polar orthorhombic (Pca21) HfO2 with uncompensated vacancies on 3.12% of the O sites ((001) film at +2% biaxial strain, Hf32O62 cell, single domain, axis 1 the long one and 3 along the polarization as counted from fluorite) was studied in LDA (remark: not checked against measurements), where its d33,f (clamped film, out-of-plane) equals -7.07 pm/V. Within LDA, w-GaN:Sc with Sc at 25% of cation sites ((0001) film, equibiaxial strain -3%, one SQS realization (Ga36Sc12N48), single polarization domain) (remark: the same calculation in r2SCAN+rVV10 missed its lab check) is found to have a d33,f (clamped film, out-of-plane) of 2.17 pm/V. Within r2SCAN+rVV10, w-ZnO:Be with Be at 8.33% of cation sites ((0001) film, equibiaxial strain -3%, one SQS realization (Zn44Be4O48), single polarization domain) (remark: this method missed its lab check) is found to have a d33,f (clamped film, out-of-plane) of 3.16 pm/V. wurtzite AlN with Sc on 33.3% of the cation sites ((0001) film at -1% biaxial strain, one quasi-random Al32Sc16N48 cell, single domain) was studied in r²SCAN (remark: not checked against measurements), where its d33,f (clamped film, out-of-plane) equals 8.60 pm/V. polar orthorhombic (Pca21) Hf0.5Zr0.5O2 with Ba on 3.12% of the cation sites and compensating vacancies on 1.56% of the O sites ((111) film, +1% biaxial strain, Zr16Hf15BaO63 SQS cell, single domain, axis 1 = long axis, axis 3 ∥ P (fluorite reference)) was studied in LDA (remark: not checked against measurements), where its d33,f (clamped film, out-of-plane) equals -1.69 pm/V. wurtzite GaN co-doped with Mg (8.33% of cation sites) and Hf (8.33% of cation sites) ((0001) film, equibiaxial strain +2%, one SQS realization (Ga40Mg4Hf4N48), single polarization domain) was studied in LDA (remark: the same calculation in r2SCAN+rVV10 missed its lab check), where its d33,f (clamped film, out-of-plane) equals 5.68 pm/V. polar orthorhombic (Pca21) ZrO2 with Ca on 3.12% of the cation sites and compensating vacancies on 1.56% of the O sites ((111) film, +3% biaxial strain, Zr31CaO63 SQS cell, single domain, axis 1 = long axis, axis 3 ∥ P (fluorite reference)) was studied in PBEsol (remark: not checked against measurements), where its d33,f (clamped film, out-of-plane) equals 6.68 pm/V. Within LDA, polar orthorhombic (Pca21) Hf0.5Zr0.5O2 with Sr on 3.12% of the cation sites and compensating vacancies on 1.56% of the O sites ((111) film at +3% biaxial strain, one quasi-random Zr16Hf15SrO63 cell, single domain, axis 1 the long one and 3 along the polarization as counted from fluorite) (remark: not checked against measurements; functionals disagree widely) is found to have a d33,f (clamped film, out-of-plane) of 3.94 pm/V.